FeCoO4 in P2/m, #10 was studied in r2SCAN+rVV10 (remark: doubtful: it includes the strain energy of another functional's geometry), where its formation energy equals -1.20 eV atom⁻¹.

Within PET-OMat-S (machine-learned potential), Co2NiCu2 in P3m1, #156 is found to have a formation energy of 0.03 eV atom⁻¹.

Within RPBE, spinel MgAl2S4 is found to have a formation energy of -1.17 eV atom⁻¹.

Within DFT-LDA, ZrTi2SnTe8 in P2/m, #10 (remark: doubtful: it includes the strain energy of another functional's geometry) is found to have a formation energy of -0.56 eV atom⁻¹.

Within GGA-PBE, BaPbZrSnO6 in Pmm2, #25 (remark: doubtful: it includes the strain energy of another functional's geometry) is found to have a formation energy of -2.27 eV atom⁻¹.

Within SevenNet-l3i5+D3(BJ) (machine-learned potential), BiAsSb2S2Te4 in Cm, #8 is found to have a formation energy of -0.18 eV atom⁻¹.

In2GaB3N3P3 in P31m, #157 was studied in r²SCAN, where its formation energy equals -0.33 eV atom⁻¹.

Within GGA-PBE, Ni3Ga4 in C2/m (remark: doubtful: it includes the strain energy of another functional's geometry) is found to have a formation energy of -0.27 eV atom⁻¹.

BeAlB in F-43m was studied in PET-OMat-S (machine-learned potential), where its formation energy equals -0.07 eV atom⁻¹.

Within GGA-PBE, SnGeSi14 in Amm2, #38 is found to have a formation energy of 0.04 eV atom⁻¹.

Within GGA-PBE, a nanosheet of Al3Ga5Te2Se2S4 is found to have a formation energy of -0.60 eV atom⁻¹.

BiTaS2Se2 in Cm, #8 was studied in DFT-LDA (remark: doubtful: it includes the strain energy of another functional's geometry), where its formation energy equals -0.54 eV atom⁻¹.

Pb4SnSe5 in I4/mmm, #139 was studied in GGA-PBE (remark: doubtful: it includes the strain energy of another functional's geometry), where its formation energy equals -0.53 eV atom⁻¹.

Ti2HfCN2 in Immm, #71 was studied in r2SCAN+rVV10 (remark: doubtful: it includes the strain energy of another functional's geometry), where its formation energy equals -1.76 eV atom⁻¹.

Within PET-MAD-S 1.6 (machine-learned potential), BaAlSi in P-6m2 is found to have a formation energy of -0.48 eV atom⁻¹.

Within r²SCAN, SnSi2 in C2/m, #12 is found to have a formation energy of 0.10 eV atom⁻¹.